DFT results

* orthorhombic YSc₅Zn₆ (space group No. 71): r²SCAN interband imaginary permittivity ε″ at 3 eV 12, interband imaginary permittivity ε″ at 5 eV 6.5
* triclinic C₁₄H₈Cl₃N₃O₅Pb (space group No. 2): r2SCAN+rVV10 E_f -0.2 eV atom⁻¹
* tetragonal Rh₂Pt₆Sn (space group No. 136): r²SCAN volume-specific absorption cross-section σ_abs/V of a small sphere in H₂O (400–700 nm) 13 μm²/μm³, volume-specific absorption cross-section σ_abs/V of a small sphere in H₂O (700–1350 nm) 3.1 μm²/μm³
* tetragonal Tc₃P (space group No. 121): r²SCAN C11 423 GPa, C12 245 GPa, C13 178 GPa, C33 413 GPa, C44 81.1 GPa, C66 125 GPa
* K2YbP4O12 (space group I-4): r²SCAN average electron effective mass 0.57 m_e
* orthorhombic BaLaMnS₄ (space group No. 63): r²SCAN calculated insulating-spin bandgap 1.08 eV
* triclinic C₃₀H₂₂Co₂N₄O₁₀ (space group No. 2): r2SCAN+rVV10 effective density of states for holes at room temperature 1.2e+21 per cm³, separation of the two highest valence bands in the VBM spin channel 0.13 eV, separation of the valence-band edges of the two spin channels 0.29 eV
* orthorhombic Na₂AgMnCl₅ (space group No. 36): r2SCAN+U separation of the two highest valence bands in the VBM spin channel 0.00 eV
* orthorhombic KNiPuS₃ (space group No. 63): r²SCAN average QTAIM atomic volume of K 21.3 Å^3, average QTAIM atomic volume of Ni 12.9 Å^3, average QTAIM atomic volume of Pu 18.8 Å^3, average QTAIM atomic volume of S 29.5 Å^3
* monoclinic HfTeSe (space group No. 12): r2SCAN+rVV10 occupied Se 4p band center relative to the valence band maximum -3.52 eV
* tetragonal Y₂CrZnAs₂O₂ (space group No. 115): r²SCAN interband imaginary permittivity ε″ at 3 eV 7.3, interband imaginary permittivity ε″ at 5 eV 8.7
* trigonal Ba₃ScHf₂O₉ (space group No. 164): HSE calculated band gap in one spin channel 5.75 eV